Simulation summary

Within r2SCAN, the (110) surface plane of ZrAuGa (space group F-43m) (13.2 Å thick) is found to have a work function of 3.96 eV.
Within r²SCAN+D3(BJ), a two-dimensional structure of Zr3TaTe8 (space group R-3m) (thickness 1 layer) (remark: doubtful) is found to have a work function of 4.72 eV.
A thin film exposing the (100) face of TiNiSi2 (thickness ≈ 11 Å, indices referred to the ordered cell, Ta substituted for the outermost Ti) was studied in TM, where its work function equals 4.64 eV.
Within r²SCAN+rVV10, the (11-20) surface plane of ScCu4P2 (space group R-3m) (3.9 Å thick) is found to have a work function of 4.52 eV.
Within SOGGA, the (110) surface of ScTiPd2 (space group P4/mmm) (6.7 Å film) is found to have a work function of 3.74 eV.
Within HSE06+D3(BJ), a two-dimensional structure of SbSe2 (space group R-3m) (thickness 1 layer) is found to have a work function of 5.43 eV.
The (010) surface of Nb2WTiO8 (space group Cmmm) (10.3 Å film) was studied in N12, where its work function equals 4.09 eV.
The (110) surface plane of Ti2NbRh3 (space group P4/mmm) (8.2 Å thick) was studied in rMS-RPBEl, where its work function equals 4.09 eV.
Within MGGAC, a (100) film of Ta5Ga3 (about 10 Å thick, with In for the outermost Ga) is found to have a work function of 4.41 eV.
Within HSE06, a thin film exposing the (010) face of Sc3RhGaAl2Sn2 (~12 Å thick ({10-10} of the parent hexagonal lattice)) is found to have a work function of 3.77 eV.
Within r2SCAN, the (001) surface plane of molybdenum disilicide (MoSi2) (space group Pnma) (12.5 Å thick) is found to have a work function of 3.69 eV. In experiments on MoSi2 (I4/mmm), the work function is 4.5 eV (approximate mid-value of reported values).
The (010) surface of MoNiB2 (space group P21/m) (9.1 Å film) was studied in HSE06, where its work function equals 5.01 eV.
Within r²SCAN+SOC, the (100) surface of SrRuIrGa2 (space group I-4m2) (6.4 Å film) is found to have a work function of 3.92 eV.
The (100) surface plane of aluminum arsenate (AlAsO4) (space group Cmmm) (12.0 Å thick) was studied in r2SCAN, where its work function equals 8.01 eV.
The (10-11) surface of AlB2-type ScB2 (space group P6/mmm) (4.3 Å film) was studied in r2SCAN, where its work function equals 3.58 eV. In experiments on ScB2 (P6/mmm), the work function is 2.9 eV (Richardson constant 4.6 A/cm2K2).
Within r2SCAN, the (110) surface of MgZrCo2 (space group Fm-3m) (4.3 Å film) is found to have a work function of 3.79 eV.
The (100) surface plane of Fe2PdAl2B2 (space group Cmmm) (7.2 Å thick) was studied in HISS (remark: doubtful), where its work function equals 4.33 eV.
Within HSE06, the (100) surface plane of YNiCuSi2 (space group I-4m2) (9.8 Å thick) is found to have a work function of 4.32 eV.
The (010) surface plane of PtSeTe (space group P21/m) (5.9 Å thick) was studied in AM05, where its work function equals 5.11 eV.
The (110) surface plane of MgY2Sc (space group P4mm) (12.4 Å thick) was studied in HISS, where its work function equals 3.14 eV.
Within r2SCAN, the (100) surface plane of AgCu2Al2 (space group P4/mbm) (3.6 Å thick) is found to have a work function of 4.08 eV.
The (10-10) surface plane of Nb2CrFe3 (space group P63/mmc) (4.2 Å thick) was studied in PBEsol, where its work function equals 4.31 eV.
The (010) surface plane of Si4C3Ge (space group Pmn21) (11.5 Å thick) was studied in HSE06, where its work function equals 4.48 eV.
The (010) surface plane of VRh5 (space group Cmmm) (5.6 Å thick) was studied in HSE06 (remark: doubtful), where its work function equals 4.69 eV.